Computed values

Calculations on triclinic KMnZr2F11 (#2) with PBE+U yield an E_f of -3.79 eV/atom.
With r2SCAN+D3(BJ), we obtain for hexagonal carborundum (SiC) (#194) an E_f of 0.44 eV/atom. Measurements on SiC (phase not stated) find a formation enthalpy of -62.76 kJ/mol (298 K).
Calculations on Mo6GaAl (Pm-3) with PET-OMat-S (machine-learned potential) yield an E_f of -0.18 eV/atom.
With GGA-PBE, we obtain for rhombohedral ordered HgS0.2Te0.8 (#160) an E_f of -0.13 eV/atom.
With rev-vdW-DF2, we obtain for orthorhombic AlB7As8 (#42) (remark: doubtful: it includes the strain energy of another functional's geometry) an E_f of 0.51 eV/atom.
Calculations on SrPbTe2 (R-3m) with SevenNet-0 (machine-learned potential) yield an E_f of -1.08 eV/atom.
Calculations on trigonal GaGe2SbTe5 (#156) with DFT-LDA (remark: doubtful: it includes the strain energy of another functional's geometry) yield an E_f of -0.10 eV/atom.
Calculations on CoCu (R-3m) with GGA-PBEsol yield an E_f of 0.14 eV/atom.